Simulation summary

With HSE06, we obtain for Hf on Si's site in β-Si3N4 [P63/m] (charge -1, spin 1/2, about Cs symmetry, nucleus: Si with 4 N at 1.72 to 1.74 Å, 4.6 Å from the atom with the most spin) (remark: the isotropic part lacks core polarization) an isotropic part of the ²⁹Si hyperfine tensor of -65.4 MHz and a ²⁹Si anisotropic hyperfine parameter b (with A∥ = a + 2b) of -3.74 MHz.
With r2SCAN on HSE06 geometries, we obtain for Al_Si–As_Si in α-quartz silicon dioxide [P3221, No. 154] (charge +1, spin 1/2, about C1 symmetry, nucleus: Si with 4 O at 1.59 to 1.68 Å, 1.68 Å from the atom with the most spin) (remark: HSE06, which gave the structure, may spread the hole too far; the isotropic part lacks core polarization) an isotropic part of the ²⁹Si hyperfine tensor of 24.7 MHz and a ²⁹Si anisotropic hyperfine parameter b (with A∥ = a + 2b) of -0.46 MHz.
Calculations on C_Si–Sb_Si in Si (silicon) (charge 0, spin 1/2, about C3v symmetry, nucleus: Si with 1 C at 1.94 Å and 3 Si at 2.36 to 2.41 Å, 1.94 Å from the atom with the most spin, mean of 3 alike) with r2SCAN on HSE06 geometries (remark: the isotropic part lacks core polarization) yield an isotropic part of the ²⁹Si hyperfine tensor of 11.4 MHz and a ²⁹Si anisotropic hyperfine parameter b (with A∥ = a + 2b) of -0.60 MHz.
Calculations on the point defect In_Si in 4H-silicon carbide (4H polytype, charge 0, spin 1/2, on the hexagonal site of Si, about C1 symmetry, nucleus: Si with 4 C at 1.86 to 1.90 Å, 1.86 Å from the atom with the most spin) with PBEsol on HSE06 geometries (remark: the isotropic part lacks core polarization) yield an isotropic part of the ²⁹Si hyperfine tensor of 11.9 MHz and a ²⁹Si anisotropic hyperfine parameter b (with A∥ = a + 2b) of -1.88 MHz.
Calculations on F_O–Va_N in Si2N2O (disilicon dinitride oxide) [Cmc21, No. 36] (charge +1, spin 1/2, about C1 symmetry, nucleus: Si with 2 N at 1.72 to 1.73 Å, 2.65 Å from the atom with the most spin) with r2SCAN on HSE06 geometries (remark: this charge is never the stable one; the isotropic part lacks core polarization) yield an isotropic part of the ²⁹Si hyperfine tensor of 81.0 MHz and a ²⁹Si anisotropic hyperfine parameter b (with A∥ = a + 2b) of -21.0 MHz.
With PBEsol on HSE06 geometries, we obtain for B_Ge–Va_Si in zinc-blende SiGe (an ordered alloy, charge 0, spin 1/2, about Cs symmetry, nucleus: Si with 4 Ge at 2.40 to 2.41 Å, 2.4 Å from the atom with the most spin, mean of 2 alike) (remark: the isotropic part lacks core polarization) an isotropic part of the ²⁹Si hyperfine tensor of -8.25 MHz and a ²⁹Si anisotropic hyperfine parameter b (with A∥ = a + 2b) of -3.58 MHz.
With DD-PBE0 on HSE06 geometries, we obtain for N on O's site next to Si on Hf's site in monoclinic HfO2 [P21/c] (charge 0, spin 1/2, on the O site with 4 Hf at a mean 2.20 Å, about C1 symmetry, nucleus: Si with 3 O at 1.65 to 1.71 Å and 1 N at 1.77 Å, part of the defect, 1.77 Å from the atom with the most spin) (remark: this charge is never the stable one; the isotropic part lacks core polarization) an isotropic part of the ²⁹Si hyperfine tensor of 39.0 MHz and a ²⁹Si anisotropic hyperfine parameter b (with A∥ = a + 2b) of 0.94 MHz.
Calculations on Li_Zn–Si_Ga in InGaZnO4 (IGZO) [P2/m, No. 10] (Ga and Zn ordered in rows, charge +1, spin 1/2, about C1 symmetry, nucleus: Si with 4 O at 1.64 to 1.68 Å, part of the defect, 5.08 Å from the atom with the most spin) with HSE06 (remark: the isotropic part lacks core polarization) yield an isotropic part of the ²⁹Si hyperfine tensor of 0.04 MHz and a ²⁹Si anisotropic hyperfine parameter b (with A∥ = a + 2b) of -0.10 MHz.